First-principles data

Task: estimate the WC result for orthorhombic B4HfV (space group Immm) (remark: doubtful: it includes the strain energy of another functional's geometry).
Answer: energy of mixing from HfB2 and VB2 in the P6/mmm structure 81.22 meV/atom